formula & case & theory & mean lateral stress (at the highest normal stress, tension positive) [GPa] & shear stress on the boundary plane (at the highest normal stress) [GPa] \\
\hline
Σ3 (111)[1-10] symmetric tilt grain boundary in bcc Mo & cutoff 450 eV, 30-site bicrystal, shortest transverse dimension 4.5 Å, GBs spaced 14 Å, strained in tension along the normal at 0 K with transverse lattice vectors frozen & r2SCAN & 26.0 & 0.0 \\
Σ9 (114)[1-10] symmetric tilt grain boundary in bcc W & cutoff 520 eV, 34-site bicrystal, shortest transverse dimension 4.5 Å, GBs spaced 13 Å, strained in tension along the normal at 0 K with transverse lattice vectors frozen & r2SCAN & 18.6 & 0.0 \\
Σ3 (111)[1-10] symmetric tilt grain boundary in fcc Rh & cutoff 450 eV, 12-site bicrystal, shortest transverse dimension 2.7 Å, GBs spaced 13 Å, strained in tension along the normal at 0 K with transverse lattice vectors frozen & r2SCAN & 13.0 & 0.0 \\
(10-12)[1-210] symmetric tilt grain boundary in hcp Ru & cutoff 450 eV, 32-site bicrystal, shortest transverse dimension 2.7 Å, GBs spaced 13 Å, strained in tension along the normal at 0 K with transverse lattice vectors frozen & r2SCAN & 18.8 & 0.0 \\